According to r²SCAN, Mo2W6V3 in C2/m, No. 12 has a volume of 15 Å³ per atom.

At the PBEsol level, CeBa2GeO6 in Fm-3m, No. 225 shows a volume of 14 Å³ per atom.

According to r²SCAN, MgGeSe2 in R-3m, No. 166 has a volume of 22 Å³ per atom.

At the r2SCAN+rVV10 level, InYSe3 in R3m, No. 160 shows a volume of 29 Å³ per atom.